Computed values

## gallium zinc oxide (amorphous, 5 Ga per 1 Zn), O atom (bonded to 3 Ga; 2.93 Å from the defect) at an O vacancy (charge +2; the missing O was bonded to 3 Ga; nearest metals Ga at 1.9 Å, Ga at 2.2 Å, Ga at 2.3 Å, Ga at 3.0 Å and Ga at 3.5 Å)
r2SCAN results
remark: not checked against measurements; a learned potential made the glass; without the cell's charged background, about 0.2 eV higher per unit of positive charge; with the core hole its sign may differ
initial-state O 1s binding-energy shift (relative to its element's mean in the defect-free film): 0.04 eV
initial-state O 1s binding-energy shift (relative to the same atom without the defect): -0.06 eV

## a-InGaZnO (In:Ga:Zn = 1:1:2), O atom (bonded to 1 In, 1 Ga and 2 Zn; 2.94 Å from the defect) at interstitial H (charge -1; as H on metal; nearest metals Zn at 1.6 Å, Zn at 1.9 Å, Ga at 2.5 Å, Zn at 2.6 Å and Ga at 3.0 Å)
r2SCAN results
remark: not checked against measurements; a learned potential made the glass; usually not the lowest form at this charge; without the cell's charged background, about 0.2 eV higher per unit of positive charge; with the core hole its sign may differ
initial-state O 1s binding-energy shift (relative to its element's mean in the defect-free film): -0.41 eV
initial-state O 1s binding-energy shift (relative to the same atom without the defect): -0.17 eV

## a-InGaZnO (In:Ga:Zn = 3:1:1), O atom (bonded to 2 In and 2 Zn; 3.13 Å from the defect) at an O vacancy (charge 0; the missing O was bonded to 3 In and 1 Zn; nearest metals In at 2.0 Å, In at 2.1 Å, Zn at 2.5 Å, In at 2.7 Å and Zn at 2.9 Å)
r2SCAN results
remark: not checked against measurements; a learned potential made the glass; it may ionize in a larger cell; with the core hole its sign may differ
initial-state O 1s binding-energy shift (relative to its element's mean in the defect-free film): 0.53 eV
initial-state O 1s binding-energy shift (relative to the same atom without the defect): 0.18 eV

## amorphous In-Ga-Zn oxide (In:Ga:Zn = 1:2:1), O atom (bonded to 2 In, 1 Ga and 1 Zn; 2.73 Å from the defect) at an O vacancy (charge 0; the missing O was bonded to 1 In and 2 Ga; nearest metals Ga at 1.5 Å, Ga at 1.6 Å, In at 2.3 Å, Zn at 2.9 Å and Zn at 2.9 Å)
r2SCAN results
remark: not checked against measurements; a learned potential made the glass; with the core hole its sign may differ
initial-state O 1s binding-energy shift (relative to its element's mean in the defect-free film): -0.15 eV
initial-state O 1s binding-energy shift (relative to the same atom without the defect): 0.09 eV

## a-InGaZnO (In:Ga:Zn = 1:4:1), O atom (neighbours Ga at 1.80 Å (which has 4 O), Zn at 1.89 Å (4 O), Zn at 1.95 Å (3 O); 2.41 Å from the defect) at an O vacancy holding one H (charge +1; as H on metal; the missing O was bonded to 1 In, 1 Ga and 1 Zn; nearest metals Ga at 2.1 Å, Zn at 2.1 Å, In at 2.7 Å, Ga at 2.7 Å and Zn at 3.1 Å)
r2SCAN results
remark: not checked against measurements; a learned potential made the glass; without the cell's charged background, about 0.2 eV higher per unit of positive charge; with the core hole its sign may differ
initial-state O 1s binding-energy shift (relative to its element's mean in the defect-free film): -0.39 eV
initial-state O 1s binding-energy shift (relative to the same atom without the defect): -0.73 eV

## indium gallium oxide (amorphous, 1 In per 2 Ga), O atom (neighbours Ga at 1.82 Å (which has 4 O), Ga at 1.83 Å (4 O), In at 2.55 Å (5 O); 2.4 Å from the defect) at interstitial H (charge -1; as H on metal; nearest metals Ga at 1.8 Å, In at 2.0 Å, In at 2.1 Å, Ga at 3.0 Å and Ga at 3.6 Å)
r2SCAN results
remark: not checked against measurements; a learned potential made the glass; usually not the lowest form at this charge; without the cell's charged background, about 0.2 eV higher per unit of positive charge; with the core hole its sign may differ
initial-state O 1s binding-energy shift (relative to its element's mean in the defect-free film): -0.57 eV
initial-state O 1s binding-energy shift (relative to the same atom without the defect): -0.50 eV

## a-InGaZnO (In:Ga:Zn = 5:1:3), O atom (bonded to 2 In, 1 Ga and 1 Zn; 2.46 Å from the defect) at an O vacancy with one H 3.0 Å away (charge -1; as H on metal; the missing O was bonded to 1 Ga and 2 Zn; the metals nearest to the vacant site are Ga at 1.6 Å, Zn at 1.7 Å, Zn at 2.0 Å, Zn at 3.0 Å and Zn at 3.2 Å)
r2SCAN results
remark: not checked against measurements; a learned potential made the glass; it may ionize in a larger cell; metals trap two of the electrons, and in HSE06 such forms are almost never as stable as charge +1; without the cell's charged background, about 0.2 eV higher per unit of positive charge; with the core hole its sign may differ
initial-state O 1s binding-energy shift (relative to its element's mean in the defect-free film): -0.02 eV
initial-state O 1s binding-energy shift (relative to the same atom without the defect): 0.01 eV

## indium zinc oxide (amorphous, 1 In per 2 Zn), O atom (bonded to 4 Zn; 3.14 Å from the defect) at an O vacancy with one H 3.9 Å away (charge -1; as H on metal; the missing O was bonded to 1 In and 3 Zn; the metals nearest to the vacant site are In at 1.7 Å, Zn at 1.8 Å, In at 2.4 Å, In at 2.5 Å and Zn at 3.2 Å)
r2SCAN results
remark: not checked against measurements; a learned potential made the glass; it may ionize in a larger cell; metals trap two of the electrons, and in HSE06 such forms are almost never as stable as charge +1; includes a lasting rearrangement of the glass; without the cell's charged background, about 0.2 eV higher per unit of positive charge; with the core hole its sign may differ
initial-state O 1s binding-energy shift (relative to its element's mean in the defect-free film): -0.13 eV
initial-state O 1s binding-energy shift (relative to the same atom without the defect): 0.05 eV

## gallium zinc oxide (amorphous, 1 Ga per 1 Zn), O atom (bonded to 1 Ga and 2 Zn; 3.23 Å from the defect) at an O vacancy (charge 0; the missing O was bonded to 1 Ga and 2 Zn; nearest metals Ga at 1.5 Å, Zn at 1.6 Å, Zn at 1.8 Å, Zn at 2.9 Å and Zn at 3.8 Å)
r2SCAN results
remark: not checked against measurements; a learned potential made the glass; with the core hole its sign may differ
initial-state O 1s binding-energy shift (relative to its element's mean in the defect-free film): -0.64 eV
initial-state O 1s binding-energy shift (relative to the same atom without the defect): 0.11 eV

## amorphous In-Ga-Zn oxide (In:Ga:Zn = 3:1:2), O atom (bonded to 3 In and 1 Ga; 3.29 Å from the defect) at an O vacancy holding two H (charge 0; as two H on metals; the missing O was bonded to 2 In, 1 Ga and 1 Zn; nearest metals In at 2.0 Å, In at 2.2 Å, Ga at 2.3 Å, Zn at 2.8 Å and Ga at 3.3 Å)
r2SCAN results
remark: not checked against measurements; a learned potential made the glass; includes a lasting rearrangement of the glass; with the core hole its sign may differ
initial-state O 1s binding-energy shift (relative to its element's mean in the defect-free film): 0.42 eV
initial-state O 1s binding-energy shift (relative to the same atom without the defect): -0.03 eV

## non-crystalline In₂O₃, O atom (bonded to 3 In; 3.06 Å from the defect) at an O vacancy (charge 0; the missing O was bonded to 4 In; nearest metals In at 1.9 Å, In at 2.1 Å, In at 2.3 Å, In at 2.8 Å and In at 3.9 Å)
r2SCAN results
remark: not checked against measurements; a learned potential made the glass; the structure isn't a minimum in HSE06; it may ionize in a larger cell; with the core hole its sign may differ
initial-state O 1s binding-energy shift (relative to its element's mean in the defect-free film): -0.61 eV
initial-state O 1s binding-energy shift (relative to the same atom without the defect): 0.02 eV

## a-InGaZnO (In:Ga:Zn = 10:1:1), O atom (bonded to 4 In; 3.87 Å from the defect) at an O vacancy holding two H (charge 0; as two H on metals; the missing O was bonded to 3 In and 1 Ga; nearest metals Ga at 1.8 Å, In at 2.3 Å, In at 2.4 Å, In at 2.5 Å and In at 3.6 Å)
r2SCAN results
remark: not checked against measurements; a learned potential made the glass; includes a lasting rearrangement of the glass; with the core hole its sign may differ
initial-state O 1s binding-energy shift (relative to its element's mean in the defect-free film): -0.15 eV
initial-state O 1s binding-energy shift (relative to the same atom without the defect): -0.10 eV